First-principles data

Q: What does MACE-MPA-0 (machine-learned potential) give for ordered Na0.75Li0.25I (#215)?
A: The lowest optical phonon frequency at Γ (imaginary shown as negative) is 32.13 cm⁻¹.

Q: What does GGA-PBE give for wurtzite AlN (P63mc)?
A: The lowest optical phonon frequency at Γ (imaginary shown as negative) is 237.3 cm⁻¹, the mean electronic dielectric constant ε∞ is 4.542, the n_avg (long-wavelength limit, mean over directions) is 2.131 and the birefringence (ne − no) is 0.051.
Experimentally, it has an electronic permittivity of 4.6 and a refractive index of 2.15 (infrared).

Q: What does Stillinger-Weber (force field) give for Hg3ZnSSe3 (#160)?
A: The lowest optical phonon frequency at Γ (imaginary shown as negative) is 66.11 cm⁻¹.

Q: What does SevenNet-0 (machine-learned potential) give for Ge11Si (P3m1)?
A: The lowest optical phonon frequency at Γ (imaginary shown as negative) is 27.20 cm⁻¹.